First-principles data

Task: estimate the r2SCAN result for tetragonal In3Ti [I4/mmm, tetragonal].
Answer: formation energy -0.1 eV atom⁻¹

Q: What does r2SCAN give for cubic Se4SnSr3 [Pm-3m, cubic]?
A: The hole conductivity effective mass (directional harmonic mean) is 0.076 m_e.

Q: What does PBEsol give for MgHg2ZnTe3S [Cm]?
A: The isotropic shear modulus μ (Hill approximation) is 15.83 GPa, the Hill Young's modulus EH is 42.57 GPa, the Γ-point frequency of the computational cell's topmost phonon branch is 318.8 1/cm, the MgHg2ZnS4–MgHg2ZnTe4 mixing energy (I-42m endmembers as reference) is 15.46 meV per atom, the Poisson's ratio (Voigt–Reuss–Hill average) is 0.345 and the polycrystalline P-wave velocity is 3.255 km/s.

Task: estimate the r2SCAN result for monoclinic CsI2In [C2/c, monoclinic].
Answer: volume 52 Å^3/atom

Task: estimate the r2SCAN result for orthorhombic Ba2O5W [Pnma, orthorhombic] (ε = +3% along [001], all other strain components zero).
Answer: lowest ω_opt(Γ) (< 0 if imaginary) 41.33 1/cm, relative permittivity εr (electronic contribution, averaged over directions) 4.147 and mean long-wavelength refractive index 2.037

Q: What does r2SCAN give for orthorhombic boron sulfide [Cmc21, orthorhombic] (ε_[100] = +1%, uniaxial)?
A: The computed minimum vertical band gap is 2.466 eV.

Q: What does r2SCAN give for orthorhombic GeLi2Se3 [Imm2, orthorhombic]?
A: The hole conductivity effective mass (directional harmonic mean) is 0.948 m_e.

Q: What does SOGGA give for rhombohedral ordered HgS0.2Se0.2Te0.6 [R3m, rhombohedral]?
A: The isotropic shear modulus μ (Hill approximation) is 13.39 GPa, the Hill Young's modulus EH is 36.70 GPa, the elastic modulus C11 is 69.33 GPa, the elastic modulus C12 is 37.32 GPa, the elastic modulus C13 is 33.34 GPa and the elastic modulus C33 is 77.40 GPa.